Calculated properties

## Ce:{Lu12}[Al4Ga4](Al8Ga4)O48
ΔSCF with PBEsol results
emission photon energy: 2.635 eV

## Ce:{Ca9Y3}[Al3Mg3Sc2](Si12)O48
ΔSCF with PBEsol results
emission photon energy: 2.303 eV